DFT results

At the HSE level, a Zr atom (bonded to 2 H at 1.89 to 1.91 Å and 6 O at 2.06 to 2.42 Å; bonded to the added H; 1.5 Å into the orthorhombic Hf0.5Zr0.5O2 from the interface) at an O vacancy with added 2 H (charge 0; 0.9 Å into the orthorhombic Hf0.5Zr0.5O2 from the interface) in a stack of o-Hf0.5Zr0.5O2(100) on a-SiO2 (remark: one small model of the interface; the alloy is an ordered stand-in) shows an IAO atomic charge of zirconium in the electronic ground state of 1.44 e.
According to HSE, a Zr atom (bonded to 7 O at 1.99 to 2.35 Å; 2.0 Å from the defect's centre; 2.4 Å into the amorphous ZrO2 from the interface) at an O vacancy (charge +2; 4.2 Å into the amorphous ZrO2 from the interface) in a stack of amorphous Al2O3 with an amorphous ZrO2 overlayer (remark: one small model of the interface; includes a wider rearrangement of the stack; atoms move off their sites) has an IAO atomic charge of zirconium in the electronic ground state of 1.63 e.